Simulation summary

PBEsol predicts that Ti₃Fe₆In₂Ga [Immm] has an average distance d_avg from Ga to the 8 nearest atoms of 2.493 Å.

HSE06+D3(BJ) predicts that Ge₃S₃SeTe₂ [P31m] has a calculated energy gap of 0.00 eV.

HSE06 gives SnSiGe₂ [P3m1] (ε_biax = +1% in the (0001) plane) a calculated energy gap of 0.00 eV.

r2SCAN predicts that Ga4NP2Bi [Pmm2] has an average volume per atom of 20.2 Å³/atom.

r2SCAN gives GaAl₂P₂As [P3m1] (at a pressure of 1 GPa) (remark: without LO-TO splitting) a highest Γ-point phonon frequency of 447 cm^-1.

r2SCAN gives Hf₃S [R-3c] (using the Ti₃S cell parameters) (remark: without LO-TO splitting) a highest Γ-point phonon frequency of 540 cm^-1.

PBEsol predicts that HgGeF6 [R-3] (remark: without LO-TO splitting) has a highest Γ-point phonon frequency of 604 cm^-1.

PBEsol gives BaB₂SiS₆ [P1] an isotropic shear modulus μ (Hill approximation) of 32.17 GPa, a VRH-averaged elastic modulus E of 79.66 GPa, a νH of 0.238, a polycrystalline longitudinal sound velocity of 5.264 km/s and a transverse sound velocity vt of the polycrystalline aggregate of 3.086 km/s.